First-principles data

An In atom (bonded to 6 O; 3.54 Å from the defect) at interstitial H (charge -1; as a hydroxyl; nearest metals Zn at 2.6 Å, In at 2.7 Å, In at 2.7 Å, In at 2.7 Å and In at 2.9 Å) in a-InGaZnO4 model prepared by cooling at 270 K/ps was studied in LAK on r²SCAN geometries (remark: such values missed their lab check, which had only other elements; a learned potential made the glass; it may ionize in a larger cell; metals trap two of the electrons, and in HSE06 such forms are almost never as stable as charge +1), where its C_Q (e²qQ/h) of ¹¹⁵In equals -96 MHz. An In atom (bonded to 6 O; 3.59 Å from the defect) at interstitial H (charge -1; as a hydroxyl; nearest metals Ga at 2.4 Å, Zn at 2.7 Å, Ga at 2.8 Å, Zn at 2.8 Å and Zn at 3.0 Å) in amorphous In-Ga-Zn oxide (In:Ga:Zn = 3:1:1) was studied in r2SCAN meta-GGA (remark: such values missed their lab check, which had only other elements; a learned potential made the glass; it may ionize in a larger cell; metals trap two of the electrons, and in HSE06 such forms are almost never as stable as charge +1; includes a lasting rearrangement of the glass; the sign means little, as η is near 1), where its C_Q (e²qQ/h) of ¹¹⁵In equals -166 MHz and its quadrupolar asymmetry parameter η_Q equals 0.92. An In atom (bonded to 5 O; 2.96 Å from the defect) at interstitial H (charge -1; as H on metal; nearest metals Zn at 1.6 Å, Ga at 1.8 Å, In at 3.0 Å, In at 3.2 Å and Zn at 3.3 Å) in amorphous In-Ga-Zn oxide (In:Ga:Zn = 2:1:1) was studied in HSE06 on r²SCAN geometries (remark: such values missed their lab check, which had only other elements; a learned potential made the glass; usually not the lowest form at this charge), where its C_Q (e²qQ/h) of ¹¹⁵In equals 280 MHz. Within LAK on r²SCAN geometries, an In atom (bonded to 5 O at 2.06 to 2.21 Å) (the 3rd highest in coupling of 3 such) in amorphous multicomponent oxide with In, Ga and Zn cations in a mole ratio of 10:1:1 (no defects, quench #1) (remark: such values missed their lab check, which had only other elements; a learned potential made the glass) is found to have a C_Q (e²qQ/h) of ¹¹⁵In of -278 MHz. An In atom (neighbours O at 2.02, 2.04, 2.08 and 2.14 Å; nearest metal In at 3.33 Å; 2.19 Å from the defect) at an O vacancy (charge +2; the missing O was bonded to 4 In; nearest metals In at 2.1 Å, In at 2.2 Å, In at 2.9 Å, In at 3.0 Å and In at 3.9 Å) in glassy In2O3 was studied in LAK on r²SCAN geometries (remark: such values missed their lab check, which had only other elements; a learned potential made the glass), where its C_Q (e²qQ/h) of ¹¹⁵In equals 293 MHz and its quadrupolar asymmetry parameter η_Q equals 0.59. An In atom (bonded to 5 O at 2.08 to 2.20 Å) in amorphous In-Ga-Zn oxide (In:Ga:Zn = 1:3:2) (defect-free, quenched sample 5) was studied in r2SCAN meta-GGA (remark: such values missed their lab check, which had only other elements; a learned potential made the glass), where its C_Q (e²qQ/h) of ¹¹⁵In equals -124 MHz and its quadrupolar asymmetry parameter η_Q equals 0.62.